Calculated properties

DD-PBE0 on HSE06 geometries predicts that As on N's site next to interstitial F in wurtzite GaN (P63mc) (charge 0, spin 1/2, about Cs symmetry, nucleus: Ga with 3 N at 1.93 to 1.94 Å and 1 As at 2.30 Å, 2.3 Å from the atom with the most spin, mean of 2 alike) (remark: this charge is never the stable one; the isotropic part lacks core polarization) has an isotropic hyperfine parameter a(⁶⁹Ga) of -13.6 MHz and an anisotropic part (A∥ − a_iso)/2 of the ⁶⁹Ga hyperfine interaction of 2.25 MHz.

RPBE predicts that sulfur diffusing along a symmetric Σ3 (112)[1-10] tilt boundary in FCC rhodium (remark: the same calculation in r2SCAN missed its lab check) has a segregation energy relative to the most stable site in bulk Rh (negative = favourable) of -1.16 eV.

binary-encounter-Bethe (BEB) theory on G0W0 levels//ωB97X-D3(BJ) gives gaseous SiMe3(OEt) (name: ethoxytrimethylsilane) (remark: not checked against measurements) an electron-impact ionization rate constant (Maxwellian EEDF, Te = 2 eV) of 3.3e-16 m³/s, an electron-impact ionization rate constant (Maxwellian EEDF, Te = 3 eV) of 3.2e-15 m³/s, an electron-impact ionization rate constant (Maxwellian EEDF, Te = 5 eV) of 2.4e-14 m³/s and an electron-impact ionization rate constant (Maxwellian EEDF, Te = 10 eV) of 1.3e-13 m³/s.

LAK ΔSCF on r2SCAN geometries predicts that an O atom (neighbours Ga at 1.84 Å (which has 4 O), Zn at 1.90 Å (3 O), Zn at 1.95 Å (4 O); 2.86 Å from the defect) at an O vacancy (charge 0; the missing O was bonded to 4 Zn; nearest metals Zn at 1.6 Å, Zn at 1.7 Å, Zn at 1.7 Å, Zn at 2.0 Å and Zn at 3.1 Å) in amorphous Ga-Zn-O with Ga:Zn = 1:5 (remark: not checked against measurements; a learned potential made the glass) has an O 1s chemical shift in binding energy, referenced to the average of all O sites in the defect-free film of -0.12 eV.

HSE06 on r2SCAN geometries gives an H atom (neighbours Ga at 1.54 Å (which has 3 O); nearest O at 2.46 and 2.59 Å) at interstitial H (charge -1; as H on metal; nearest metals Ga at 1.5 Å, Ga at 2.6 Å, Ga at 2.8 Å, Ga at 3.1 Å and Zn at 3.1 Å) in amorphous Ga-Zn-O with Ga:Zn = 2:1 (remark: such values missed their lab check, which had only other elements; a learned potential made the glass; usually not the lowest form at this charge; includes a lasting rearrangement of the glass) a ²H quadrupole coupling constant C_Q of 0.083 MHz and a η (EFG) of 0.08.

DFT (r2SCAN) gives a self-supporting film (orientation (001), thickness 0.59 nm) of TaAs (I41md) (thickness: 4 atomic layers, termination: asymmetric (Ta on top), adsorbate: F (ordered, top side only), coverage: 8.4 atoms/nm²) a perpendicular offset Δz of F above the highest-lying atom of the film of 1.87 Å and a shortest F–Ta adsorbate–substrate distance of 1.87 Å.

rev-vdW-DF2 predicts that Si/Ti-terminated TiSi(210) with F in a subsurface interstitial position (axes b < c < a, the most weakly bound atom of an adsorbed layer of 5.1 F atoms/nm² (5 per cell), with the others left on the surface, most stable site up to 2.15 Å deep) has a maximum displacement d_max of any host atom in response to all F in the supercell of 0.77 Å and a host deformation energy E_def (per cell, all F atoms combined) of 3.22 eV.

DFT (PBEsol) predicts that an α-In2Se3-type monolayer of GaInSeTe2 (Te-Ga-Se-In-Te from the bottom) (the polar form is the one with its fourfold metal below, in a form with the polarity reversed, on its own relaxed lattice) (remark: not checked against measurements; the gap closes away from the polar form, so it's sensitive to the k-mesh) has a total energy referenced to the polar state of 432.64 meV per 5-atom cell.

PBEsol ΔSCF on r2SCAN+rVV10 geometries predicts that a surface Ta atom (bonded to 5 N, and to N of the adsorbate; 0.5 Å below the adsorbate-free surface's top heavy atom; one of 3 alike) beside intact adsorbed Zr(NEtMe)4 on structurally distorted (100)-oriented cubic TaN with a bare surface (θ = 0.65 nm⁻²) (remark: its lab check passed, but had no case like this; the thin slab distorts; the surface is metastable, as it has a lower form; the slab is probably too thin, so it may be 0.4 eV off) has a Ta 4f7/2 CLS relative to the substrate component of -0.11 eV.

HSE06 on r2SCAN geometries gives a Zn atom (bonded to 4 O; 2.07 Å from the defect) at an O vacancy (charge 0; the missing O was bonded to 4 Zn; nearest metals Zn at 1.6 Å, Zn at 1.6 Å, Zn at 1.7 Å, Zn at 2.1 Å and Ga at 3.5 Å) in amorphous InGaZnO_x (In/Ga/Zn molar ratio 5/1/6) (remark: such values missed their lab check; a learned potential made the glass) an electric quadrupole interaction constant C_Q(⁶⁷Zn) of 31.7 MHz.

TASK predicts that an O vacancy with added N near the interface of amorphous Al2O3 on amorphous InGa3Zn2O8 (0.8 Å into the amorphous InGa3Zn2O8 from interface 2) (remark: one site in one model; the glass itself may hold the carrier; the passivant doesn't stay bonded at the defect; includes a wider rearrangement of the stack; an unsure charge correction; the same calculation in HSE06 missed its lab check) has an E(+5/+4) − EV, with EV of amorphous InGa3Zn2O8 of 0.89 eV and an E(+4/+1) − EV, with EV of amorphous InGa3Zn2O8 of 0.90 eV.

LC-ωPBE-D3(BJ)/SMD//B3LYP-D4 gives the aqueous cleavage of the Si-O bond of SiH(SiH3)2-OH (a cluster model of silicon) by water (helped by H3PO4) (microsolvated by 3 extra waters, 1 mol/L etchant, associative route) (remark: this method missed its lab check) a relative Gibbs energy of the pre-reactive complex (25 °C, separated reactants as zero) of 10.7 kJ mol⁻¹, a relative Gibbs energy of TS1 (Si-O bond forming and H transfer, 25 °C, separated reactants taken as zero) of 57.6 kJ mol⁻¹, a G_rel of the intermediate (adduct, 25 °C, separated reactants as reference) of 57.1 kJ mol⁻¹ and a Gibbs energy ΔG of the post-reactive complex relative to the reactants at infinite separation (25 °C) of 18.1 kJ mol⁻¹.

DFT (r2SCAN) gives a Rh-for-Al substitution in PtAl2 (Fm-3m) (element-rich limits at μi = μi(pure element) or where a vacancy formation energy reaches zero, other compounds neglected) (remark: not checked against measurements) a heat of solution of bulk rhodium at the Pt-rich limit of -0.13 eV and a heat of solution of bulk rhodium at the Al-rich limit of 1.32 eV.

r2SCAN+rVV10 predicts that the reaction O-H* + O-GaMe2* → (O)2GaMe* + CH4 (later ligand exchange; following O-H* + GaMe3 → O-GaMe2* + CH4; the grafted Ga is bonded to one O and one OH of the surface) on OH- and H-passivated Si(100)-2×1 with one of each per dimer, lined up on opposite sides of the dimer row (computational cell spanning 1.18 nm^2) (remark: its k-points omit Γ, so the gap may be too wide) has a slab LUMO energy relative to vacuum after the reaction step (any gaseous product removed) of -3.09 eV.

r2SCAN+rVV10 predicts that a (110)-oriented SrTiO3/SrZrO3 perovskite superlattice (1:3 cation-layer sequence, relaxed to zero stress, P21, apc ≤ bpc) (remark: not checked against measurements; omits the quantum motion that keeps real SrTiO3 non-polar) has a site-averaged Ti polar displacement δa of 0.000 Å, a mean Ti polar displacement ⟨ub⟩ of 0.000 Å and a site-averaged Ti polar displacement δc of 0.172 Å.

transition-state theory on RPBE with PBEsol's prefactor gives a single tungsten adatom at a close-packed step of V(110) (remark: the same calculation in r2SCAN+rVV10 missed its lab check on barriers; the adatom is metastable, as it's lower once it enters or rearranges the surface) a periphery-diffusion hopping rate per path along the foot of the step at 25 °C of 4.2e+06 s⁻¹, a periphery-diffusion hopping rate per path along the foot of the step at 100 °C of 5.6e+07 s⁻¹, a periphery-diffusion hopping rate per path along the foot of the step at 250 °C of 1.1e+09 s⁻¹ and a periphery-diffusion hopping rate per path along the foot of the step at 400 °C of 5.6e+09 s⁻¹.

HSE06 at r2SCAN's lattice predicts that a F-for-O substitution complexed with a H interstitial in tetragonal SnO (C1 geometry, q = +2) has a H–O bond length at the defect (72-site supercell, single k-point) of 0.980 Å and a smallest bond length r(F–Sn) at the defect centre (72-site cell, one-point Brillouin-zone sampling) of 2.254 Å.

r2SCAN+rVV10//rev-vdW-DF2 predicts that cleavage of SiH2Cl2* into SiHCl2* + H* on a NiSi2(111) slab terminated by Si and pre-covered by 5.2 CH2CHCH2 per nm² (periodic surface cell of 1.15 square nanometres) (remark: not checked against measurements; the surface itself rearranges; the layer has a lower arrangement that the search missed; the search may have missed a lower arrangement of the layer) has an energy change of the surface reaction, each species adsorbed on its own of -0.31 eV.

CCSD(T)//ωB97X-D3(BJ) gives the gas-phase dissociation GeCl2(OMe2) → GeCl(OMe2) + Cl (remark: not checked against measurements) a bond dissociation energy at 0 K of 4.11 eV.

CCSD(T)//ωB97X-D3(BJ) predicts that the gas-phase dissociation InH(NMe2)2 → In(NMe2)2 + H (remark: not checked against measurements) has a bond dissociation energy at 0 K of 2.97 eV.

HSE06-D3(BJ)//r2SCAN+rVV10 gives the reaction La* + 3 F* + 3 iPrOH(g) → La vacancy + La(OiPr)3(g) + 3 HF(g) at a top La atom (originally bonded to 9 F) on LaF3 (0001) (in-plane supercell area: 1.33 nm2) (remark: r2SCAN+rVV10 missed its lab check on which materials etch) an energy change of the overall reaction per etched atom of 7.64 eV.

r2SCAN ΔSCF gives a La-for-Hf substitution complexed with a Zr-for-Hf substitution in m-HfO2 (charge -1, atom: Zr with 7 O at 1.97 to 2.26 Å, part of the defect) (remark: such values missed their lab check, which had only other elements) a Zr 3d XPS chemical shift vs. Zr on the Hf site (q = 0) of -0.35 eV, an initial-state contribution to the Zr 3d core-level shift relative to substitutional Zr on the Hf site in charge state 0 of -0.36 eV and a Zr 3d XPS shift due to final-state effects (referenced to zirconium substituting for hafnium in the 0 charge state) of 0.01 eV.

r2SCAN+rVV10 gives rock salt Al0.67Sc0.33N with Zn on 2.08% of the cation sites and O on 2.08% of the anion sites (stress-free, one quasi-random Al31Sc16ZnN47O cell) (remark: this method missed its lab check) an energy relative to the wurtzite phase of 107.2 meV per formula unit.

HSE06-D3(BJ)//r2SCAN+rVV10 predicts that the reaction Hf(C2H5)3* + F* + C2H6(g) → Hf(C2H5)4* + HF(g) at the added Hf atom (originally bonded to 6 F) on HfF4(100) + 1 HfF4 unit (in-plane supercell area: 1.52 nm2) (remark: not checked against measurements) has an energy change on ligand uptake of 3.02 eV.